trigonal InMg2Sc3 [P-3m1]
functional: r2SCAN meta-GGA
Curie–Weiss θ: 24 K

P6/mmm BaAg5(11-21) on P3121 GeO2(10-10)
functional: r2SCAN+rVV10
smallest cross-interface atomic separation: 2.29 Å
interface dipole (ID): -2.05 eV

monoclinic BaZn2P2O8 [P21/c], Al atom occupying a Zn lattice site, site 4e at 0.09 0.68 0.06, in the growth that favours it most
functional: r2SCAN with HSE06 band edges
defect formation energy with EF halfway between the VBM and CBM: -0.46 eV

PbSe(110)/Ba3SiO5(112) interface
functional: r2SCAN+rVV10 with HSE06 band edges
remark: this method missed its lab check
CBO (PbSe − Ba3SiO5): -4.57 eV

monoclinic As2TeSe2 [C2/m], Mn atom occupying an As lattice site, site 4i at 0.3 0 0.86
functional: r2SCAN+rVV10 with HSE06 band edges
remark: further charges may be stable
trap level Et − Ev (+1/0): 0.23 eV
donor ionization energy (+1/0): 0.77 eV
acceptor ionization energy (0/−1): 0.36 eV
trap depth Ec − Et (0/−1): 0.63 eV

monoclinic ThAu2K2Se4 [C2/m], Au-197 Moessbauer spectrometry
functional: r2SCAN+rVV10
Au quadrupole splitting: 1.58 mm/s
principal component of the electric field gradient at the gold site: 14.9 ×10²¹ V/m²
η of the EFG at Au: 0.04

La4NiPt2 [C2/m]
functional: r2SCAN meta-GGA
principal component of the electric field gradient at the platinum site: -35.2 ×10²¹ V/m²
η of the EFG at Pt: 0.24

orthorhombic AuRbPo [Pmma]
functional: r2SCAN+rVV10
principal component of the electric field gradient at the gold site: -36.2 ×10²¹ V/m²
η of the EFG at Au: 0.66